Computed values

According to r2SCAN meta-GGA, IrRuNb2 (space group P4/mmm) has a G of 68.2 GPa, a modulus of elasticity of 188 GPa, a Poisson ratio (ν) of 0.38, a volumetric mass density of 12.6 g/cc, a bulk modulus of elasticity of 257 GPa and a universal anisotropy index A^U of 0.49.
At the r2SCAN meta-GGA level, Cu4IrSc5 (space group P4/mmm) shows a G of 48.8 GPa, a modulus of elasticity of 127 GPa, a Poisson ratio (ν) of 0.30, a volumetric mass density of 6.61 g/cc, a bulk modulus of elasticity of 108 GPa and a universal anisotropy index A^U of 0.14.